Simulation summary

Formula; Symmetry; System; Functional; Remark; Result
Al(CH3)Cl adsorbed on Mo(111); -; -; rev-vdW-DF2; some starts fell apart, so it may be short-lived; "net Bader charge on the adsorbate -0.14 e; work function change on adsorption (one adsorbate per 1.2 nm²) -0.03 eV; highest harmonic wavenumber of the adsorbate 2961 cm-1"
polar o-phase (Pca21) HfO₂ (111) layer between two grounded Si-terminated CoSi₂ (111) contacts; -; 6 cation layers thick, fluorite-type CoSi₂ strained to match the film, abrupt interfaces, single domain, polarization relative to cubic fluorite; PBEsol with a finer k-mesh on r2SCAN+rVV10 geometries; "the same calculation in r2SCAN+rVV10 missed its lab check; the electrode is strained by up to 5.3%; includes any change in the interface's bonding"; change in the electron barrier on polarization switching (pointing away from the electrode minus toward it) -0.26 eV
gas-phase ion-pair formation e⁻ + AlMe2(NEt2) → AlMe2⁻ + NEt2⁺ (rearranged) + e⁻; -; -; PBE0-D3(BJ)//ωB97X-D3(BJ); not checked against measurements; thermochemical threshold energy at 0 K 8.19 eV
the 180° domain wall on (110) in polar orthorhombic (Pca21) HfO2; -; with the tetragonal pattern reversed and the polar layers in register; LDA on r2SCAN+rVV10 geometries; not checked against measurements; "wall energy 165.3 mJ/m²; barrier for the whole wall to move one step (with oxygen staying in its cation tetrahedron) 644.9 mJ/m²"
clean GaN(10-10); -; "reaction Ga(CH3)3(g) → Ga(CH3)2* + CH3* (dissociative adsorption; Ga(CH3)2 goes to the N atom and CH3 to the Ga atom) at two top atoms that surface each other across a trough (bare Ga and bare N), 1.32 nm² cell"; RPBE//r2SCAN+rVV10; r2SCAN+rVV10 missed its lab check on barriers; "activation barrier (from the adsorbed state) 0.01 eV; transition-state energy (relative to the separated reactants) -0.14 eV; reverse barrier 0.52 eV"
gaseous TiF2; -; name: titanium difluoride; r2SCAN-D4//ωB97X-D3(BJ); not checked against measurements; "adiabatic ionization energy 7.87 eV; vertical electron affinity 0.82 eV; adiabatic electron affinity 0.83 eV; anion vertical detachment energy 0.97 eV"
thermal ALD of Ir on Ir(111) from IrH(PF3)4, then O2, then NH3; -; doses: 10 Pa for 2 s then 100 Pa for 10 s then 100 Pa for 10 s, with 5 s purges; a mean-field microkinetic model on rev-vdW-DF2 (worse than guessing on published processes); "this model missed its lab check; rests on which adsorbates are assumed to crowd each other; the film may be impure"; "lowest temperature of the ALD window (scanned from 50 to 400 °C) 50 °C; highest temperature of the ALD window (scanned from 50 to 400 °C) 225 °C"
α-cristobalite SiO₂(101) at a single-silanol coverage of 4.9 groups/nm²; -; "etch step (*O)3Sn(OH) + HF(g) → (*O)3SnF + H2O(g) (HF replacing OH; Sn in place of the reacting Si atom), in-plane cell area of 1.63 nm²"; r2SCAN+rVV10; "this method missed its lab check on barriers; a higher saddle may lie on the way; the saddle covers only a later part of the step; the saddle covers only part of the step"; reverse barrier (from the adsorbed products) 0.09 eV
Si(111), with one H on each top Si atom, after adsorbing 10.4 H per nm²; -; removal of one surface atom as SiH4(g), 1.15 nm² cell; HSE06//r2SCAN+rVV10; "not checked against measurements; a rebuilt layer, which a real surface needn't reach; an upper bound"; removal energy (at the easiest site found, with any ligands taken from the surface) 3.99 eV
indium gallium zinc oxide (InGaZnO₄); P2/m, monoclinic; vacancy–Sn complex (V_O–Sn_In), cation-ordered, In site with 6 O neighbours (mean 2.19 Å) and O site with 3 In + 1 Zn neighbours (mean 2.12 Å), moment 1 μB in charge state +2 and 0 μB in charge state +1; r²SCAN; "one charge is never the lowest (negative U); the pair isn't bound at some charges; this method missed its lab check"; "transition level above valence band (+2/+1) 1.00 eV; transition level below conduction band (+2/+1) 0.79 eV"
wurtzite aluminium nitride; P6₃mc, hexagonal; H–C complex (Hᵢ–C_N), charge 0, Cs symmetry, atom: the defect's C, with 1 H and 4 Al as neighbours; r²SCAN; -; "on-site force constant (stiffest axis, with all other atoms held) 50.1 eV/Å²; on-site force constant (middle axis, with all other atoms held) 19.0 eV/Å²; on-site force constant (softest axis, with all other atoms held) 17.1 eV/Å²"
bare Au(111) surface; -; ordered monolayer of the thiol C11H24S (R-SH → RS* + ½ H2, R = undecyl), coverage 5.49 molecules nm⁻², 2 per surface cell; optB88-vdW on rev-vdW-DF2 geometries; "this kind of calculation missed its lab check; without the metal adatoms that real thiolates bind; such changes were mostly too negative; noisy by about 0.05 eV; without the herringbone reconstruction"; change in work function on coating -1.46 eV
a single Co adatom on one layer of pseudomorphic Al on Ru(0001); -; -; r2SCAN+rVV10; "functionals disagree on its spin; the added element's arrangement is assumed"; "distance to the nearest Al atom (at its lowest site) 2.34 Å; height above the clean surface's outermost atom (at its lowest site) 1.68 Å; magnitude of its Hirshfeld spin moment (at its lowest site) 1.60 μB"
reaction Al(hfac)(CH3)2* → Al(CH3)2* + hfac* on Al-terminated θ-CuAl2(001); -; hfac: hexafluoroacetylacetonate; rev-vdW-DF2; -; "Al-O distance in the transition state (breaking bond) 3.16 Å; magnitude of the transition state's imaginary frequency (rigid slab) 9 cm-1; net Bader charge on the adsorbate in the transition state -2.42 e; zero-point correction to the forward barrier -0.04 eV"
cyclo[C(CCH)CHCHCHCH]* → cyclo[C(CCH)CCHCHCH]* + H* on Al/Co-terminated CoAl(110); -; -; harmonic transition-state theory on RPBE//rev-vdW-DF2; -; "log10 of the forward rate constant in s⁻¹ (200 °C) 8.6; log10 of the forward rate constant in s⁻¹ (300 °C) 9.5; log10 of the forward rate constant in s⁻¹ (400 °C) 10.1; log10 of the backward rate constant in s⁻¹ (300 °C, per site at unit coverages) 7.4"
4-cation-layer rutile (P42/mnm) TiO₂(101) slab in vacuum; -; clean surface; one-shot HSE06 on r2SCAN+rVV10 orbitals and geometries; not checked against measurements; surface energy (mean of both faces) 1.08 J/m²
hydrogenated amorphous silicon nitride (SiN:H) with 20% H (modelled as Si44N62H26); -; reaction Si-H + HF → Si-F + H2 of one molecule with one Si-H bond, mean over 3 typical bonds; r2SCAN+rVV10; "this method missed its lab check on reaction energies; the glass is a bond-switching model"; reaction energy (from the free gas and the empty glass, with the by-product removed to the gas, negative if favourable) -1.50 eV
trisilylamine adsorbed on a free monolayer of MoS2, with one top S in 16 missing; -; coverage 0.72 × 10¹⁴ cm⁻², molecular state; RPBE-D3//r2SCAN+rVV10; not checked against measurements; adsorption energy (negative if bound) -0.59 eV
gas-phase dissociative electron attachment e⁻ + SnCl(OMe) → SnCl + OCH3⁻; -; -; B2GP-PLYP-D3(BJ)//ωB97X-D3(BJ); not checked against measurements; thermochemical threshold energy at 0 K 2.00 eV
oxygen interstitial (O_i) in amorphous In-Ga oxide with In:Ga = 2:1; -; at the position where it settles into a peroxide moiety at charge 0, one O bridging In atoms at 2.10 and 2.12 Å, the other bridging In atoms at 2.27 and 2.33 Å; HSE06; "a learned potential made the glass; not checked against measurements, and a related check on crystals missed; a single hole may be bound too weakly; one site in one model"; "transition level below conduction band (0/-1) 0.28 eV; transition level below conduction band (-1/-2) 1.23 eV; transition level above valence band (0/-1) 2.23 eV; transition level above valence band (-1/-2) 1.29 eV"
reaction acac* → CH3C(O)CHC(CH2)O* + H* on Si-terminated IrSi(011) (axes b < a < c); -; acac: acetylacetonate; rev-vdW-DF2; not checked against measurements; reaction energy (each species adsorbed separately) -0.31 eV
SiCl₄ bound to hydroxylated bixbyite-phase In₂O₃(111), areal density of bridging OH 3.4/nm²; -; coverage 0.56 × 10¹⁴ cm⁻², molecular state; r2SCAN+rVV10; "partly dissociated, with a bond stretched by over 18%; at best metastable, as a reacted form is lower in r2SCAN+rVV10; a bond of the surface opens"; "shortest bond from adsorbate Cl to surface In 2.54 Å; shortest bond from adsorbate Si to surface O 1.62 Å; shortest hydrogen bond (O-H···Cl, from the surface's H to the acceptor) 2.01 Å; largest change in Si-Cl bond length on adsorption 0.379 Å"
amorphous Ga-Zn-O with Ga:Zn = 5:1; -; "O atom (neighbours Ga at 1.84 Å (which has 4 O), Ga at 1.87 Å (5 O), Ga at 1.94 Å (3 O); 2.93 Å from the defect) at an O vacancy (charge +1; the missing O was bonded to 3 Ga; nearest metals Ga at 1.6 Å, Ga at 2.0 Å, Ga at 2.1 Å, Zn at 3.1 Å and Ga at 3.1 Å)"; r²SCAN; "a learned potential made the glass; this form is never the stable one in HSE06"; "net s spin on the atom (in its PAW sphere) 0.009 electrons; net p spin on the atom (in its PAW sphere) 0.041 electrons"
the reaction CH2NH* → CHNH* + H* on Al-terminated Al3Ti(110); -; -; rev-vdW-DF2; this method missed its lab check; "activation barrier from the adsorbed reactant 0.60 eV; energy of the transition state relative to the gas-phase reactant -0.98 eV"